First-principles data

crystal & symmetry & system & theory & remark & net spin moment of the cell [μB] & largest spin moment on one atom [μB] \\
\hline
Ga3N2As & P63mc, hexagonal & neutral Ga monovacancy (next to 3 N), 48-atom supercell & GAM & doubtful & 0.326 & 0.040 \\